## NbSe₂ [No. 12]
rev-vdW-DF2 results
formation enthalpy: -0.85 eV atom⁻¹

## HgCuAgGeSe₄ [No. 40]
PET-OMat-S (machine-learned potential) results
formation enthalpy: -0.16 eV atom⁻¹

## CaTaO3 [I4/mcm]
DFT-PBEsol results
formation enthalpy: -2.88 eV atom⁻¹

## Li2PbSnO4 [P-6m2]
DFT (LDA) results
remark: doubtful: it includes the strain energy of another functional's geometry
formation enthalpy: -1.66 eV atom⁻¹

## LiNaSe [No. 67]
DFT-PBEsol results
formation enthalpy: -0.99 eV atom⁻¹

## SnZrHfO₆ [No. 156]
TPSS results
remark: doubtful: it includes the strain energy of another functional's geometry
formation enthalpy: -2.87 eV atom⁻¹

## Ag₆Pt [No. 139]
DFT-PBEsol results
formation enthalpy: 0.01 eV atom⁻¹

## Rb₂Cs₄SbP [No. 187]
DFT-PBEsol results
formation enthalpy: -0.29 eV atom⁻¹

## Cd₂Sn₄S₃Te₃ [No. 6]
DFT-HSE06 results
remark: doubtful: it includes the strain energy of another functional's geometry
formation enthalpy: -0.32 eV atom⁻¹

## ordered Mg₀.₁₂₅Zn₀.₈₇₅O [No. 8]
DFT-r2SCAN results
formation enthalpy: -1.82 eV atom⁻¹

## SnCdCu₄S₆ [No. 10]
DFT-HSE06 results
formation enthalpy: -0.24 eV atom⁻¹

## beta-AlCuO₂
LAK results
remark: doubtful: it includes the strain energy of another functional's geometry
formation enthalpy: -2.21 eV atom⁻¹

## triclinic rubrene (C₄₂H₂₈)
rVV10 results
remark: doubtful: the cell isn't fully relaxed
formation enthalpy: -0.06 eV atom⁻¹

## Cu₂AlIr₃ [No. 99]
DFT-PBEsol results
formation enthalpy: -0.17 eV atom⁻¹

## Ni₃Co₂Mn₂ [No. 65]
DFT-r2SCAN results
remark: not the ground state
formation enthalpy: -0.03 eV atom⁻¹

## MnCu₂I₄ [No. 42]
DFT-PBEsol results
formation enthalpy: -0.38 eV atom⁻¹